First-principles data

DFT-r2SCAN gives LaRhZnSi₂ in I4̄m2, #119 a compression modulus of 122 GPa.